Computed values

Q: What does PBEsol ΔSCF on r2SCAN+rVV10 geometries give for a C atom (in C5H5FeO3; bonded to H, 2 C and Fe; one of 3 alike) of the adsorbed product of the step O-Fe(C5H5)* + O3 → O-Fe(C5H5O3)* (earlier: FeCp2 binds at O-H and loses Cp as CpH) on α-cristobalite SiO2(101) with 4.9 single silanols per nm² (coverage 0.61 per nm²) (remark: not checked against measurements; the product may have lower forms; less sure, as electrons probably drifted into a level that the hole pulls down)?
A: The core-level C 1s binding-energy shift (relative to C bonded to H, 2 C and Fe in gaseous FeCp2) is 0.22 eV.

Q: What does PBEsol ΔSCF on r2SCAN+rVV10 geometries give for a surface Ir atom (bonded to 9 Ir, and to Cl of the adsorbate; 1.2 Å below the adsorbate-free surface's top heavy atom) beside intact adsorbed SiCl2 on Ir(111) with a quarter monolayer of O adsorbed at fcc hollows in a (2×2) pattern (coverage 0.98 × 10¹⁴ cm⁻²) (remark: its lab check passed, but had no case like this; a bond of the surface opens)?
A: The Ir 4f7/2 core-level binding energy (CLBE, Fermi-level reference, aligned to one measured peak) is 60.45 eV and the Ir 4f7/2 binding energy shift relative to the substrate peak is -0.36 eV.

Task: estimate the r2SCAN+rVV10 result for a loss peak (mostly the symmetric stretch of H bonded to Mo and Si; the higher in wavenumber of 2 such) in the infrared difference spectrum (after less before, reacting groups only, field normal to the surface, 20 cm-1 line width) of the step SiH2Cl* → SiH2* + Cl* (earlier: SiH2Cl2 dissociates at its bond to Cl) on bare molybdenum (110) substrate (lateral cell size 1.1 nm²) (remark: not checked against measurements; the product may have lower forms).
Answer: IR intensity loss per cell (equivalent single line of the same peak height) 30 km/mol

Q: What does r2SCAN give for an O atom (bonded to 1 In, 2 Ga and 1 Zn; 3.02 Å from the defect) at interstitial H (charge +1; as a hydroxyl; nearest metals Ga at 2.4 Å, Ga at 2.5 Å, Ga at 2.6 Å, In at 2.8 Å and Zn at 2.8 Å) in a-InGaZnO (In:Ga:Zn = 2:3:1) (remark: such values missed their lab check; a learned potential made the glass)?
A: The C_Q(¹⁷O) is 3.22 MHz and the asymmetry parameter of the nuclear quadrupole interaction is 0.42.

Q: What does r2SCAN on HSE06 geometries give for Al on Ga's site next to Ca on Ga's site in beta-Ga2O3 (space group C2/m) (charge 0, spin 1/2, on the Ga site with 6 O at a mean 2.00 Å and the Ga site with 6 O at a mean 2.00 Å, about C1 symmetry, nucleus: O with 3 Ga at 1.84 to 1.96 Å, 2.89 Å from the atom with the most spin) (remark: in a test radical the isotropic part was over 25% off the all-electron value)?
A: The ¹⁷O isotropic hyperfine coupling constant is -11.5 MHz and the axial component of the ¹⁷O hyperfine tensor, (A∥ − A_iso)/2 is -10.9 MHz.

Task: estimate the r2SCAN molecular dynamics result for one impact of a neutral 25 eV Ar atom on H/Si(111) at 1 ML on top Si sites with 5.2 H atoms per nm² swapped for Cl (normal incidence, b(Cl) = 1.16 Å and b(Si) = 1.16 Å, with Cl 2.0 Å above and Si 0.1 Å below the top, T_s = 0 K) (remark: not checked against measurements; one trajectory, not a mean).
Answer: E_kin(reflected Ar) 2.02 eV, reflected Ar energy as a percentage of its incident energy 8.1 %, kinetic energy of the Cl ejected from the front 1.22 eV, exit angle of the Cl ejected from the front (from the normal) 25 degrees, polar emission angle of reflected argon, measured from the target normal 27 deg and θ_scat of reflected Ar (measured from the incident direction) 153 deg

Q: What does r2SCAN give for diffusion of interstitial vanadium in N2 Ta1 Ti1 (space group No. 141) (atomically ordered alloy)?
A: The Q_B(V, TS) from Bader charge analysis is 0.95 e, the m_V at the TS is 0.7 μ_B, the relaxation volume ΔV_rel at the transition state is 20.0 Å3, the shortest V-N interatomic distance at the saddle point is 1.91 angstrom and the shortest V-Ti interatomic distance at the saddle point is 2.18 angstrom.

Task: estimate the transition-state theory on r2SCAN+rVV10 result for the etch step (*Ge)Ge(OH)3 + H2O(g) + NH3(g) → *GeH + Ge(OH)4(g) + NH3(g) (H2O breaking the last Ge-Ge back bond, with NH3 as the proton's relay; once the site has reacted with 2 H2O) on Ge(110):H (1 H per top Ge) (periodic slab with a lateral area of 1.36 nm²) (remark: this method missed its lab check on barriers).
Answer: log10 of the rate constant in s⁻¹ for reaction from the adsorbed state at 25 °C -1.8, log10 of the rate constant in s⁻¹ for reaction from the adsorbed state at 250 °C 4.2 and log10 of the rate constant in s⁻¹ for reaction from the adsorbed state at 600 °C 7.4

Task: estimate the RPBE at r2SCAN's lattice result for the C self-interstitial in zinc blende silicon carbide (3C polytype, charge +1, D2 but nearly D2d symmetry).
Answer: C-C bond distance at the defect site 1.323 angstrom

Q: What does r2SCAN+rVV10 give for the reaction H2O → OH* + H* (dissociative adsorption) on clean gold (111) surface (1.16 nm² slab cell)?
A: The TS bond length of the H–O bond that is cleaved is 1.71 angstrom and the lower bound on the TS imaginary frequency is 578 cm^-1.

Task: estimate the r2SCAN on HSE06 geometries result for Ru substituting for Ti in rutile titania (space group No. 136) (charge 0, spin 1, about D2h symmetry, nucleus: O with 3 Ti at 1.95 to 1.98 Å, 4.08 Å from the atom with the most spin, mean of 8 alike).
Answer: ¹⁷O quadrupole coupling constant 1.35 MHz and Voronoi atomic spin population ρ 0.003 electrons

Task: estimate the HSE06 result for the O-site N dopant in amorphous InGaZnO (In/Ga/Zn = 2/1/3) (O site with Ga, Zn, Ga neighbours at 1.86, 1.95, 1.95 Å in the undoped host) (remark: a learned potential made the glass; not checked against measurements, and a related check on crystals missed; a single hole may be bound too weakly; one site in one model).
Answer: trap depth E_c − E_t (0/+1) -0.03 eV and trap level E_t − E_v (0/+1) 2.24 eV

Task: estimate the HSE06 result for S in an interstitial position in zinc blende gallium(III) phosphide (space group No. 216) (lowest-energy state along the hop path) (remark: not checked against measurements).
Answer: V_rel (q = 0) 21.3 Å3

Task: estimate the rev-vdW-DF2//r2SCAN+rVV10 result for the reaction N2H4(g) → N2H3* + H* (dissociative adsorption; N2H3 goes to the In adatom and H to the N rest atom) at an adatom and the nearest rest atom (bare In and bare N) on clean InN(000-1)-2×2 with In adatoms (1.30 nm² cell) (remark: not checked against measurements).
Answer: energy of adsorption before reaction, with negative values for bound states -1.30 eV and reaction energy from separated reactants to product -2.25 eV

Q: What does PBEsol give for antipolar orthorhombic (Pbca) Hf0.5Zr0.5O2 with Sr on 6.25% of the cation sites and compensating vacancies on 3.12% of the O sites (clamped to the polar phase's (111) plane at 0% biaxial strain, in its own lowest orientation, one quasi-random Hf15Zr15Sr2O62 cell) (remark: not checked against measurements)?
A: The pseudocubic short-axis length is 5.019 angstrom, the intermediate axis length of the pseudocubic unit cell is 5.111 angstrom and the longest pseudocubic lattice constant is 5.265 angstrom.

Q: What does r2SCAN give for Br migration by the interstitial mechanism in RhSi (space group Pnma) (at rest Br takes a site of Si and pushes that atom out) (remark: not checked against measurements; the lowest interstitial has a host atom off its site, which may take a high barrier to reach; the small cell strains the interstitial, raising its energy; the small cell strains the saddle, raising its energy; a lower path may have been missed)?
A: The E_m along [010] (no ZPE) is 2.16 eV and the E_m along [010] (with ZPE) is 2.16 eV.